Crystal; Symmetry; Case; Method; Remark; Average outward relaxation of the first-neighbor shell around the defect [Å]; Largest displacement of a host atom [Å]
rhombohedral CoTeS₂; No. 166; neutral point defect Co_S, 28 atoms/cell; r2SCAN meta-GGA; -; 0.064; 0.593
ScHfIrRh; F-43m; neutral Hf-on-Rh antisite, 32-atom cell; r2SCAN meta-GGA; -; 0.058; 0.059
trigonal NbWSi₃C₅; No. 156; neutral point defect Va_C (site 4 of 5), 40 atoms/cell; r2SCAN meta-GGA; -; -0.268; 0.304
tetragonal WMo₈; No. 139; neutral point defect W_Mo (next to 6 Mo and 2 W), 27 atoms/cell; r2SCAN meta-GGA; -; 0.001; 0.002
HfNb6AlC4; P-6m2; neutral Nb vacancy (site 3 of 3), 48-atom cell; r2SCAN meta-GGA; -; 0.057; 0.090
monoclinic CdZnGeO₄; No. 8; neutral point defect Va_O (site 2 of 8), 28 atoms/cell; r2SCAN meta-GGA; -; -0.119; 0.949
orthorhombic RhPd₁₄Ag; No. 38; neutral point defect Ag_Pd (site 3 of 7), 48 atoms/cell; r2SCAN meta-GGA; -; 0.017; 0.050
rhombohedral NbW₇; No. 166; neutral point defect Va_Nb, 32 atoms/cell; r2SCAN meta-GGA; -; -0.042; 0.088
monoclinic Ti₃MoNi₄Si₄; No. 6; neutral point defect Ti_Ni (site 1 of 4), 24 atoms/cell; r2SCAN meta-GGA; -; 0.119; 0.139
hexagonal MgPd₂Ga; No. 194; neutral point defect Pd_Ga, 32 atoms/cell; r2SCAN meta-GGA; -; 0.097; 0.120
orthorhombic ordered Hg₀.₅Zn₀.₅Te; No. 21; neutral point defect Te_Zn (site 2 of 2), 24 atoms/cell; r2SCAN meta-GGA; -; 0.256; 0.980
In7As5Sb2; Cm; neutral In vacancy (site 4 of 7), 42-atom cell; r2SCAN meta-GGA; -; -0.676; 2.450
tetragonal Mg₃HfPd₄; No. 139; neutral point defect Pd_Mg (next to 4 Hf, 2 Mg and 8 Pd), 32 atoms/cell; r2SCAN meta-GGA; -; 0.015; 0.101
tetragonal CuHg₂GaSe₄; No. 121; neutral point defect Va_Cu, 32 atoms/cell; r2SCAN meta-GGA; -; -0.085; 0.095
rhombohedral YZr₂Cu₉; No. 166; neutral point defect Va_Cu (site 3 of 3), 36 atoms/cell; r2SCAN meta-GGA; -; -0.039; 0.229
orthorhombic Ta₇W₅; No. 65; neutral point defect W_Ta (next to 8 Ta), 24 atoms/cell; r2SCAN meta-GGA; -; -0.027; 0.027
tetragonal Pt₂PdZn₄; No. 139; neutral point defect Va_Pd, 28 atoms/cell; r2SCAN meta-GGA; -; -0.053; 0.057
SnSiGe2; C222; neutral Sn-on-Ge antisite (site 1 of 2), 24-atom cell; r2SCAN meta-GGA; -; 0.117; 0.140
monoclinic Fe₇Pt₃Ni₂; No. 10; neutral point defect Va_Fe (site 2 of 5), 24 atoms/cell; DFT (PBEsol); -; -0.026; 0.118
tetragonal Ta₂NbCr₅N₄; No. 99; neutral point defect Va_N (next to 5 Cr and 1 Ta), 48 atoms/cell; DFT (PBEsol); doubtful; -0.007; 0.145
monoclinic Hf₂Zr₅NbN₈; No. 10; neutral point defect Va_N (next to 2 Hf and 4 Zr), 32 atoms/cell; r2SCAN meta-GGA; -; 0.045; 0.064
hexagonal HfPdGe; No. 186; neutral point defect Pd_Ge, 36 atoms/cell; r2SCAN meta-GGA; -; 0.007; 0.199
rhombohedral RaSnF₆; No. 148; neutral point defect Va_F, 24 atoms/cell; HSE06 hybrid DFT; -; -0.135; 0.213
trigonal In₄Ga₂Te₃Se₃; No. 156; neutral point defect Va_Se (site 1 of 3), 36 atoms/cell; r2SCAN+D3(BJ); -; -0.371; 0.371